DFT results

According to r2SCAN meta-GGA, the (110) triclinic AgB₂O₁₆S₄ surface (P-1) (terminated by O over half a layer of O, S (out of SO), O (out of SO), half a layer of O, O, B, S, O and O, from the bulk band edges) has an electron affinity of 8.17 eV.
At the HSE06 hybrid DFT level, the Ga-Y pair (Ga_Zr–Y_Zr) in monoclinic O₂Zr (remark: shallow levels aren't counted) shows a lowest stable charge of -2 e.
At the r2SCAN meta-GGA level, interstitial Zr (Zrᵢ) diffusion in zinc-blende BN (q = +4) (remark: In r2SCAN a form with the displaced host atom further from the guest, or the host further rearranged, lies up to 0.6 eV below the lowest compact form) shows a migration barrier (in all three dimensions) of 3.83 eV.
At the r2SCAN meta-GGA level, the (111) Heusler Cu₂GaSc surface (Fm-3m) (terminated by Sc over Cu and, on the other side, terminated by Cu over Ga) shows a mean surface energy of 1.52 J/m² and a mean tensile surface stress averaged over directions of 3.5 N/m.
At the r2SCAN meta-GGA level, Ho and La on each other's sites in LaHo3S6 (P21/m) (charge: 0) shows an energy to exchange two nearby atoms of 0.60 eV.
At the HSE06 hybrid DFT level, Mn on the Te site (Mn_Te) in orthorhombic O₂Te (Fdd2) shows a transition level above valence band (-1/-2) of 2.12 eV and a transition level below conduction band (-1/-2) of 2.28 eV.
According to HSE06 hybrid DFT, W on In's site next to interstitial F in InGaZnO4 (P2/m) (an ordered alloy) (remark: shallow levels aren't counted) has a highest stable charge of 2 e and a lowest stable charge of 1 e.
At the r2SCAN with HSE06 band edges level, I on the Se site (I_Se) in monoclinic PRuSe (P2₁/c) shows an emission width at 300 K (hole capture at charge 0) of 0.25 eV.